rutile CrO2 (space group P42/mnm), (001) surface, 7.3 Å film by WC -> maximum site-projected spin moment 2.690 μ_B
AlNi (space group R-3m), copper substitutional on nickel, biaxial ε∥ = +1.6% in (0001) ({111} in cubic indices), 1/16 substitution by DFT-PBE -> density of states within about 0.4 eV of the Fermi energy 0.484 states/eV per atom